crystal  symmetry  case  method  result
AsP2SeY4  P2/m  -  MACE-MPA-0 (machine-learned potential)  frequency of the lowest Γ-point optical mode (negative values denote imaginary frequencies) 93.45 cm⁻¹
KLaSe2  P6_3/mmc  -  DFT (LDA)  frequency of the lowest Γ-point optical mode (negative values denote imaginary frequencies) 34.61 cm⁻¹
AsFCl2  Cm  -  rVV10  frequency of the lowest Γ-point optical mode (negative values denote imaginary frequencies) 63.83 cm⁻¹
BFCl2  Cmcm  at 6 GPa  HSE06+D3  frequency of the lowest Γ-point optical mode (negative values denote imaginary frequencies) 68.79 cm⁻¹
AsTiZr  I4/mmm  under an applied pressure of 10 GPa  DFT (r2SCAN)  frequency of the lowest Γ-point optical mode (negative values denote imaginary frequencies) 126.5 cm⁻¹
Ag4EuMg2Sr5  I4/mmm  -  DFT (PBEsol)  frequency of the lowest Γ-point optical mode (negative values denote imaginary frequencies) 40.31 cm⁻¹
AgInMg2S4  I-42m  -  DFT (PBEsol)  frequency of the lowest Γ-point optical mode (negative values denote imaginary frequencies) 57.70 cm⁻¹; average high-frequency dielectric constant 5.577; isotropically averaged refractive index n(λ → ∞) 2.361; birefringence n_∥ − n_⊥ relative to the optic axis -0.052
BCK  P-6m2  -  PET-OMAD-S (machine-learned potential)  frequency of the lowest Γ-point optical mode (negative values denote imaginary frequencies) 199.8 cm⁻¹